Simulation summary

According to DFT (PBEsol), ordered AlSb0.25P0.75 (space group P-43m) has a volume of 22 Å³/atom.
According to PET-OMat-S+D3(BJ) (machine-learned potential), BiSbSeTe2 (space group R3m) (+1.2% biaxial strain in the (0001) plane) (remark: without LO-TO splitting) has a top optical phonon of 168 cm-1.
According to PET-OMat-S+D3(BJ) (machine-learned potential), MgZnO2 (space group Pmc21) (+2% uniaxial strain along [100]) has an energy relative to the unstrained cell of 1.652 meV/atom and a uniaxial stress, positive in tension of 2.205 GPa.
At the PBE+D3(BJ) level, an atomically thin sheet of GaSe shows a hole mass (harmonic mean over directions) of 2.914 m_e.
At the PET-OMat-S (machine-learned potential) level, Pb5Ge11 (space group P3m1) shows an elastic constant C44 of 19.60 GPa, a Poisson's ratio (Hill average) of 0.282, a longitudinal speed of sound in a polycrystal of 3.329 km/s, a transverse speed of sound in a polycrystal of 1.835 km/s and an elastic Debye temperature of 196.3 K.
At the DFT (PBEsol) level, Al3PAs2 (space group Imm2) shows a lowest optical phonon at the zone centre (negative if imaginary) of 91.99 cm⁻¹, a mean electronic relative permittivity of 9.140 and a long-wavelength refractive index (mean over directions) of 3.023.
At the r2SCAN meta-GGA level, Fe6GaSn (space group P4/mmm) (at 15 GPa) shows a calculated band gap of 0.0 eV.
According to r2SCAN meta-GGA, YSc4GaN6 (space group Cmmm) (-1.6% biaxial strain in the (010) plane) has a volume of 11 Å³/atom.
According to r2SCAN meta-GGA, Li2Co3BiO8 (space group R-3m) has a calculated gap between filled and empty bands at the mesh's k-points, which can be wider than the band gap (0 if under 0.1 eV) of 0.95 eV.
At the PET-MAD-S 1.6 (machine-learned potential) level, In2WO6 (space group P4_2/mnm) (-2% biaxial strain in the (001) plane) (remark: without LO-TO splitting) shows a top optical phonon of 875 cm-1.
According to GLLB-SC, ordered Cd0.5Zn0.5Te (space group Cm) (+3% biaxial strain in the (001) plane, other dimensions held) has a hole mass (harmonic mean over directions) of 0.238 m_e.
At the DFT (PBE) level, TbRhSi3 (space group I4mm) shows a lattice constant a of 4.176 Å, a lattice constant c of 9.824 Å, a density of 6.708 g/cm³, a mean distance to the nearest neighbour of 2.492 Å, a shortest distance from Si to its first shell of neighbours of 2.339 Å and a longest distance from Si to its first shell of neighbours of 2.556 Å.
According to r2SCAN meta-GGA, ordered Ga0.2Al0.8As (space group Cm) (-3% uniaxial strain along [001], other dimensions held) has a hole mass (harmonic mean over directions) of 0.259 m_e, an energy relative to the unstrained cell of 10.28 meV/atom and a uniaxial stress, positive in tension of -4.840 GPa.
According to r2SCAN meta-GGA, TaWMo2As4 (space group Pmm2) has a volume of 16 Å³/atom.
At the PET-MAD-S 1.6 (machine-learned potential) level, In2Al2AsSb3 (space group Imm2) (at 0.5 GPa) shows a volume of 25 Å³/atom.
At the DFT (PBEsol) level, TiO2 (space group Fd-3m) (+2.4% biaxial strain in the (001) plane) (remark: doubtful) shows a hole mass (harmonic mean over directions) of 1.253 m_e. As measured, unstrained TiO2 (anatase, I41/amd) has a hole mass of 0.8 m_e (298 K).
At the DFT (PBE) level, BN (space group F-43m) shows a density of 3.463 g/cm³, a mean distance to the nearest neighbour of 1.569 Å, a lattice constant a of 3.624 Å and a mean distance from the N site to its 4 nearest neighbours of 1.569 Å. In the lab, BN (F-43m) shows a density of 3480 kg/m³ (cubic (β)) and a = 3.62 Å (zincblende, 298 K).
According to r2SCAN meta-GGA, SrRuNO2 (space group P4/mmm) has a density of states within about 0.2 eV of the Fermi level of 0.423 states/eV per atom, a spin polarisation near the Fermi level of -39.84 % and a largest spin moment on one atom of 0.621 μB.
According to GFN1-xTB (tight binding), Sn6O (space group P-31m) (remark: without LO-TO splitting) has a top optical phonon of 357 cm-1.
At the DFT (PBE) level, Zn2GeSiN4 (space group P21) (-1% uniaxial strain along [100]) shows a longest distance from Ge to its first shell of neighbours of 1.876 Å and a mean transverse strain of 0.242 %.
At the PET-OMAD-S (machine-learned potential) level, InSbTe3 (space group Cm) (at 0.5 GPa) shows a volume of 35 Å³/atom.
According to PET-MAD-S 1.6 (machine-learned potential), ordered Na0.6Li0.4F (space group R-3m) (+3% uniaxial strain along [0001]) has a volume of 11 Å³/atom.
According to DFT (PBEsol), Co4NiSi10 (space group R-3m) (+3% shear strain between [1-100] and [0001]) has a density of states within about 0.4 eV of the Fermi level of 0.297 states/eV per atom, an energy relative to the unstrained cell of 2.614 meV/atom and a shear stress of 2.218 GPa.
At the GW (G₀W₀@PBE) level, Li2S (space group Fm-3m) (at 4 GPa) shows a calculated band gap of 5.0 eV.